DFT results

HISS predicts that a B interstitial in Si (silicon) (net magnetization 1 μB (q = 0), 0 μB (q = -1)) (remark: one charge is never the lowest (negative U); such values missed their lab check) has a vertical emission energy if radiative (electron capture at charge 0) of 0.13 eV, a vertical photoionization energy (electron release from charge -1) of 0.70 eV, a vertical emission energy if radiative (hole capture at charge -1) of 0.72 eV and a vertical photoionization energy (hole release from charge 0) of 1.29 eV. HSE predicts that interstitial Mo in monoclinic HfO2 (P21/c) (net spin 1 μB at charge +1 and 0 μB at charge 0) (remark: the spin is unsure; such energies were too low in their lab check) has a vertical emission energy if radiative (electron capture at charge +1) of 0.51 eV and a vertical photoionization energy (electron release from charge 0) of 2.15 eV. HSE gives substitutional Re on the Zr site in monoclinic zirconia (P2_1/c, No. 14) (net magnetization 1 μB (q = -2), 0 μB (q = -3)) (remark: one charge is never the lowest (negative U); the spin is unsure; the host also self-traps holes; such energies were too low in their lab check) a vertical emission energy if radiative (hole capture at charge -3) of 3.82 eV. HISS predicts that substitutional Se on the O site in alpha-quartz silica (P3_221, No. 154) (overall spin moment 1 μB when the defect charge is -1, 0 μB when it is -2, metastable arrangement when it is -1) (remark: one charge is never the lowest (negative U); such values missed their lab check) has a vertical emission energy if radiative (electron capture at charge -1) of 1.74 eV, a vertical photoionization energy (electron release from charge -2) of 3.88 eV, a vertical emission energy if radiative (hole capture at charge -2) of 5.09 eV and a vertical photoionization energy (hole release from charge -1) of 7.24 eV.